First-principles data

compound  space group  system  method  remark  formation energy per atom [eV atom⁻¹]
PtPdSi  P4/nmm  -  LAK  doubtful: it includes the strain energy of another functional's geometry  -0.61
CsIBr  C2/m  ordered C2/m structure with 100% unlike-atom pairs  DFT-r2SCAN  -  -1.47
MgCd2Zn3Te6  P3m1  -  DFT-r2SCAN  -  -0.62
Zr₂Ti₂Zn  Cmmm  -  r2SCAN+SOC  doubtful: it includes the strain energy of another functional's geometry  -0.05
MgSnS3  C2/c  -  DFT-PBEsol  -  -0.77
hafnium germanate  Cmmm  -  RPA@r2SCAN  -  -2.73
LiScZr₂O₆  R3  -  DFT-HSE06  -  -3.41
Au5Mn2Sb  I4/mmm  -  r2SCAN+rVV10  doubtful: it includes the strain energy of another functional's geometry  -0.13
CuGa₂PSe₂  I4̄m2  -  DFT-PBEsol  -  -0.43
Ga₃Al₂P₄Sb  R3m  -  DFT-r2SCAN  -  -0.49
Al3PAs2  Immm  -  rVV10  -  -0.20
Na₂InBS₄  I4̄  -  DFT-HSE06  -  -0.86
CaInSn4  Immm  -  MACE-MPA-0 (machine-learned potential)  doubtful: it relaxed to a cell whose proportions differ from the given one's by over 8%  -0.23
Sc₄SeS₂  R3̄m  -  rVV10  -  -1.59
Ba₂BiSb₃S₈  Cm  -  r2SCAN+D3(BJ)  -  -1.00
Co₃As  Pm3̄n  -  SevenNet-0 (machine-learned potential)  -  0.05
MgLa3Mn  Pm-3m  -  WC  -  0.13
CsHg₂TlTe₄  I222  -  DFT-PBEsol  -  -0.31
In₂GeTe  I4̄2d  -  DFT-PBEsol  -  -0.10
CdHgZn₂Te₄  Cm  -  PET-OMat-S (machine-learned potential)  -  -0.37
UNiSn₂  P4/nmm  -  PET-OMat-S (machine-learned potential)  not the ground state  -0.17
TaAu₃  P6̄m2  -  TM  -  0.00
AgAuGa2S4  P2221  -  PET-OMat-S+D3(BJ) (machine-learned potential)  -  -0.50
Co5Mn3  Pmm2  -  DFT-PBEsol  -  0.01
NaSnTe₂  I4/mcm  -  DFT-HSE06  doubtful: it includes the strain energy of another functional's geometry  -0.49
TiSn₃SSe₇  P3m1  -  DFT (LDA)  -  -0.53
La₄Y₂C₃Se₃  C2/m  -  vdW-DF3-opt1  doubtful: it includes the strain energy of another functional's geometry  -1.12
Zr₃Ru₃Si₂Ge  P6̄2m  ordered P6̄2m structure with 42% unlike-atom pairs  PET-OMAD-S (machine-learned potential)  -  -0.95
Au₄Si  I4̄2m  -  DFT-r2SCAN  -  -0.02
PbCdS₂  P3m1  -  MACE-MPA-0 (machine-learned potential)  -  -0.49
Ti₂Co₃Sn₂  R3m  -  DFT-PBEsol  -  -0.47
C₆H₁₀INPbS₂  P1̄  -  vdW-DF3-opt1  doubtful: it includes the strain energy of another functional's geometry  -0.22